Within DFT (r2SCAN), WB4 (10-12) in No. 194 is found to have a surface energy σ of 3.40 J/m^2. Within r2SCAN+rVV10, SrNi2Si (001) in No. 59 (non-spin-polarized) is found to have an E_vac − E_F of 2.21 eV. Within isotropic Eliashberg theory in r2SCAN, ScTi2N2 in No. 71 is found to have a r2SCAN superconducting transition temperature from isotropic Eliashberg theory of 3.8 K. Within r2SCAN+rVV10, the (310) surface of Na2SiS3 in Cmc21 (remark: perhaps lowered by a distortion) is found to have a surface energy σ of 0.40 J/m^2.